Calculated properties

Calculations on an In atom (with a share of the trapped electrons; neighbours O at 2.11, 2.25, 2.34 and 2.50 Å; nearest metal In at 3.25 Å; 2.19 Å from the defect) at an O vacancy (charge 0; the missing O was bonded to 1 In, 1 Ga and 1 Zn; nearest metals Zn at 2.2 Å, In at 2.2 Å, Ga at 2.6 Å, Zn at 3.2 Å and Zn at 3.3 Å) in amorphous InGaZnO4 of low density (5.53 g/cm³) with r2SCAN (remark: not checked against measurements; a learned potential made the glass; it may ionize in a larger cell; with the core hole its sign may differ) yield an initial-state In 1s binding energy relative to the average for indium in the defect-free film of -0.15 eV and a ΔEB(In 1s, initial state) with respect to the same site in the defect-free cell of -0.21 eV.